- Nb$_4$GaB [P4/mcc]: PBEsol shear modulus 115 GPa, Young's modulus 291 GPa
- V$_{11}$Ge$_8$ [Pnma]: r2SCAN shear modulus 101 GPa, Young's modulus 241 GPa
- Fe5GaGe2 [I4/mmm]: r2SCAN shear modulus 59 GPa, Young's modulus 155 GPa
- ZrRh$_2$Cu [P4/mmm]: r2SCAN shear modulus 86 GPa, Young's modulus 227 GPa
- UFeB$_4$ [Pbam]: r2SCAN+rVV10 shear modulus 199 GPa, Young's modulus 463 GPa
- AlPO$_4$ [Pnma]: r2SCAN+U shear modulus 83 GPa, Young's modulus 193 GPa; vs expt.: AlPO4 (α-quartz type, P3121): shear modulus = 33.02 GPa (298 K, Hill average from single-crystal constants, ultrasonic pulse)
- SrZnIn$_3$ [I4mm]: r2SCAN shear modulus 29 GPa, Young's modulus 71 GPa
- MnSb$_2$O$_6$ [P321]: r2SCAN+U shear modulus 71 GPa, Young's modulus 186 GPa
- Y$_3$Cu$_2$Ga$_9$ [Immm]: r2SCAN shear modulus 51 GPa, Young's modulus 127 GPa
- Ni$_2$Si [Pnma]: LDA shear modulus 73 GPa, Young's modulus 199 GPa; vs expt.: Young's modulus = 160.88 GPa
- Ti8N5 [C2/m]: r2SCAN shear modulus 123 GPa, Young's modulus 307 GPa
- NaTaO3 [Pnma]: r2SCAN shear modulus 61 GPa, Young's modulus 149 GPa
- Pt$_4$Cu$_3$Al [I4/mmm]: r2SCAN shear modulus 69 GPa, Young's modulus 186 GPa
- Ta4Pd [Fmmm]: r2SCAN shear modulus 55 GPa, Young's modulus 151 GPa
- TaRuP [Pnma]: r2SCAN shear modulus 127 GPa, Young's modulus 332 GPa
- Be$_2$SnGeP$_4$ [I$\bar{4}$]: r2SCAN shear modulus 62 GPa, Young's modulus 149 GPa
- Y$_4$ZrSi$_3$ [P$\bar{3}$1m]: r2SCAN shear modulus 56 GPa, Young's modulus 136 GPa
- NbRuB [Pmma]: r2SCAN shear modulus 147 GPa, Young's modulus 376 GPa
- Cu2ZnSiSe4 [I-42m]: r2SCAN shear modulus 31 GPa, Young's modulus 82 GPa
- Ta$_2$Pt$_3$S$_8$ [Pbam]: r2SCAN shear modulus 25 GPa, Young's modulus 60 GPa
- Ba$_9$Sn$_3$O$_2$ [P$\bar{3}$m1]: r2SCAN shear modulus 20 GPa, Young's modulus 49 GPa
- Ta$_8$Sn [Immm]: r2SCAN shear modulus 59 GPa, Young's modulus 160 GPa
- La$_2$C$_2$Te [C2/c]: r2SCAN shear modulus 28 GPa, Young's modulus 73 GPa
- Hf$_6$Zr$_3$N [Cmc2$_1$]: r2SCAN shear modulus 66 GPa, Young's modulus 167 GPa